According to rev-vdW-DF2, La2SnPbO2 (space group P4mm) (remark: doubtful) has an average DOS within approximately ±0.4 eV of the Fermi level of 0.274 states/eV per atom.
According to PET-OMAD-S (machine-learned potential), Ca3La6B2CSn3 (space group C2/m) has an E_f of -0.36 eV per atom.
At the LDA level, a two-dimensional crystal of TlAu3O6 (space group C2/m) (2-layer) shows a calculated bandgap energy of 1.33 eV.
According to rVV10, a two-dimensional crystal of InTaOBr4 (space group C2) (1L) has an EA of 5.20 eV.
According to r2SCAN-L, a neutral Rh-on-Ir antisite in Ca2IrRh3 (space group R-3m) (cell size N_atoms = 24) has an average DOS within approximately ±0.4 eV of the Fermi level of 1.004 states/eV per atom.
At the HSE06 level, the (100) surface of Cs3TaO4 (space group I-42m) (12.2-Å-thick slab) shows a calculated direct gap Eg,dir of 4.079 eV.
At the SevenNet-l3i5 (machine-learned potential) level, a Si dopant on a Ga site in RuCoGaGe (space group F-43m) (sublattice concentration 1/8) shows a substitution energy E_sub of -0.42 eV.
According to PBEsol, EuZn2Sb2 (space group P-3m1) (with -2% equibiaxial strain parallel to (0001) in the ordered crystal's frame) has an average DOS within approximately ±0.4 eV of the Fermi level of 1.176 states/eV per atom, a spin polarization P close to the Fermi level of 93.68 % and a maximum site-projected spin moment of 6.798 Bohr magnetons.
According to r2SCAN+SOC, Zr substituting for Y in ThSi2-type YSi2 (space group I41/amd) (1 in 10) has an average DOS within approximately ±0.4 eV of the Fermi level of 0.406 states/eV per atom.
At the PBEsol level, the (110) surface of ScTaRuFe (space group F-43m) (4.4-Å-thick slab) shows a vacuum work function of 4.06 eV.
According to MS-PBEl, Ba2CuBiO6 (space group I4/mmm) has a calculated occupied-unoccupied gap of 0.000 eV.
According to HSE06, a Ga dopant on a Cu site in wurtz-stannite MgCu2SiS4 (dopant: Ga, 25%) has a calculated largest Eg near the Fermi energy of 2.437 eV and a calculated occupied-unoccupied gap of 2.437 eV. Measurements on undoped MgCu2SiS4 (orthorhombic, Pmn21) find a band gap of 3.2 eV.